{"formula": "slab of AlN(0001) passivated with NH2 on ¾ of its uppermost Al atoms and NH3 on the remaining ¼, at an added HCl coverage of 8.0 per nm²", "case": "removal of one surface atom as NH3(g), lateral cell area of 1.00 nm²", "xc": "rev-vdW-DF2//r2SCAN+rVV10", "remark": "not checked against measurements; an upper bound; the polar slab has an unscreened field", "lowest-energy removal cost among the sites examined, any ligands taken off the surface [eV]": 1.56}
{"formula": "O/H-Ge(111) (one H atop every surface Ge, 2.4 O per nm²)", "case": "removal of one surface atom as GeO(g), lateral cell area of 1.25 nm²", "xc": "rev-vdW-DF2//r2SCAN+rVV10", "remark": "not checked against measurements; an upper bound", "lowest-energy removal cost among the sites examined, any ligands taken off the surface [eV]": 3.35}
{"formula": "Br-substituted H/4H-SiC(0001) (one H atop each outermost Si, 6.1 H per nm² replaced)", "case": "removal of one surface atom as SiBr4(g), lateral cell area of 0.98 nm²", "xc": "rev-vdW-DF2//r2SCAN+rVV10", "remark": "not checked against measurements; an upper bound; on the hexagonally stacked one of this polytype's two terraces", "lowest-energy removal cost among the sites examined, any ligands taken off the surface [eV]": 8.48}
{"formula": "Br-substituted m-ZrO2(-111), initially bare, with 6.8 O per nm² removed and 2 Br added for each", "case": "removal of one surface atom as ZrBr4(g), lateral cell area of 1.33 nm²", "xc": "r2SCAN+rVV10", "remark": "not checked against measurements; a rebuilt layer, which a real surface needn't reach; an upper bound", "lowest-energy removal cost among the sites examined, any ligands taken off the surface [eV]": 0.72}
{"formula": "Cl adsorbed on clean Si(111)-2×2 (adatom and rest-atom structure), 10.4 atoms/nm²", "case": "removal of one surface atom as SiCl3(g), lateral cell area of 1.53 nm²", "xc": "r2SCAN+rVV10", "remark": "not checked against measurements; a rebuilt layer, which a real surface needn't reach; an upper bound", "lowest-energy removal cost among the sites examined, any ligands taken off the surface [eV]": 2.52}
{"formula": "rearranged form of hydroxylated tetragonal SrTiO3(001), SrO-ended, with OH that bridge two Sr and lattice OH, after adsorbing 1.7 HF per nm²", "case": "removal of one surface atom as H2O(g), 1.21 nm² cell", "xc": "HSE06//r2SCAN+rVV10", "remark": "not checked against measurements; an upper bound", "lowest-energy removal cost among the sites examined, any ligands taken off the surface [eV]": 0.97}
{"formula": "GaAs(110) slab, initially bare, with Br surface coverage of 1.5 atoms per square nanometre", "case": "removal of one surface atom as GaBr(g), lateral cell area of 1.35 nm²", "xc": "r2SCAN+rVV10", "remark": "not checked against measurements; an upper bound", "lowest-energy removal cost among the sites examined, any ligands taken off the surface [eV]": 2.72}
{"formula": "initially unpassivated gold (111) surface with fluorine adsorbed to an areal density of 3.4 atoms/nm²", "case": "removal of one surface atom as AuF3(g), lateral cell area of 0.87 nm²", "xc": "r2SCAN+rVV10", "remark": "not checked against measurements; an upper bound", "lowest-energy removal cost among the sites examined, any ligands taken off the surface [eV]": 4.62}
{"formula": "rearranged form of amorphous SiO2 with free OH, after adsorbing 4.1 HF per nm²", "case": "removal of one surface atom as SiF4(g), 1.45 nm² cell", "xc": "r2SCAN+rVV10", "remark": "not checked against measurements; a rebuilt layer, which a real surface needn't reach; an upper bound; one patch of a glass that a learned potential made", "lowest-energy removal cost among the sites examined, any ligands taken off the surface [eV]": 6.26}
{"formula": "initially bare Nb(110), after adsorbing 9.8 Br per nm²", "case": "removal of one surface atom as NbBr5(g), 0.92 nm² cell", "xc": "RPBE//r2SCAN+rVV10", "remark": "not checked against measurements; an upper bound", "lowest-energy removal cost among the sites examined, any ligands taken off the surface [eV]": 2.70}
{"formula": "rearranged form of fluorinated α-Al2O3(1-102), with terminal F and bridging F, after adsorbing 6.6 HF per nm²", "case": "removal of one surface atom as H2O(g), lateral cell area of 1.22 nm²", "xc": "rev-vdW-DF2//r2SCAN+rVV10", "remark": "not checked against measurements; a rebuilt layer, which a real surface needn't reach; an upper bound", "lowest-energy removal cost among the sites examined, any ligands taken off the surface [eV]": 1.90}
{"formula": "initially unpassivated iridium (100) surface with chlorine adsorbed to an areal density of 10.2 atoms/nm²", "case": "removal of one surface atom as IrCl3(g), lateral cell area of 1.18 nm²", "xc": "r2SCAN+rVV10", "remark": "not checked against measurements; an upper bound", "lowest-energy removal cost among the sites examined, any ligands taken off the surface [eV]": 4.57}
{"formula": "F-covered (11.5 per nm²) rearranged C54-TiSi2(001), starting from the bare surface", "case": "removal of one surface atom as Ti(g), lateral cell area of 1.57 nm²", "xc": "r2SCAN+rVV10", "remark": "not checked against measurements; a rebuilt layer, which a real surface needn't reach; an upper bound", "lowest-energy removal cost among the sites examined, any ligands taken off the surface [eV]": 7.23}
{"formula": "pristine hexagonal-phase La2O3(0001) slab after HF adsorption at 5.8 per nm²", "case": "removal of one surface atom as LaF3(g), lateral cell area of 1.20 nm²", "xc": "HSE06//r2SCAN+rVV10", "remark": "not checked against measurements; a rebuilt layer, which a real surface needn't reach; an upper bound", "lowest-energy removal cost among the sites examined, any ligands taken off the surface [eV]": 6.97}
{"formula": "rearranged form of amorphous Si3N4 with F and NH, after adsorbing 1.7 HF per nm²", "case": "removal of one surface atom as SiF4(g), lateral cell area of 1.16 nm²", "xc": "r2SCAN+rVV10", "remark": "not checked against measurements; a rebuilt layer, which a real surface needn't reach; an upper bound; one patch of a glass that a learned potential made", "lowest-energy removal cost among the sites examined, any ligands taken off the surface [eV]": 6.36}
{"formula": "initially unpassivated tantalum (110) surface with oxygen adsorbed to an areal density of 6.5 atoms/nm²", "case": "removal of one surface atom as TaO2(g), lateral cell area of 0.92 nm²", "xc": "RPBE//r2SCAN+rVV10", "remark": "not checked against measurements; an upper bound", "lowest-energy removal cost among the sites examined, any ligands taken off the surface [eV]": 7.33}